Calculated properties

VN (space group P$\bar{6}$m2), interstitial Cl diffusion, stable site: Cl on an N site with the N kicked out, topmost saddle for [001] hopping, Cl surrounded by 2 N and 3 V, host N pushed off-site by r2SCAN meta-GGA => d$_{min}$(Cl-N) 1.77 Å, d$_{min}$(Cl-V) 2.03 Å, off-center displacement of Cl from the vacancy at the nearest ideal N site 0.52 Å